crystal; symmetry; case; theory; distance between Li and its nearest neighbor As in the +1 charge state [angstrom]
α-arsenic tritelluride; C2/m; point defect Li_i; HSE06; 2.67